First-principles data

compound & symmetry & case & method & ionization potential [eV] \\
\hline
ordered Ba$_{0.75}$Sr$_{0.25}$S(1 1 0) surface & P4/mmm, No. 123 & Ba$_{3}$SrS$_{4}$-terminated, with Ba$_{3}$SrS$_{4}$ beneath, from the bulk band edges & DFT-HSE06 & 5.0 \\